Calculated properties

compound; symmetry; theory; longitudinal elastic modulus (AMSET input) [GPa]
sodium germanate; Cmc21, orthorhombic; strained cells' stresses (r2SCAN); 101
Cd2TeSe; R3m; strained cells' stresses (r2SCAN+rVV10); 66
Mg2Zn3SeS4; I-4m2, tetragonal; strained cells' stresses (r2SCAN); 103
Cu2ZnGeSe2S2; C2, monoclinic; strained cells' stresses (r2SCAN); 120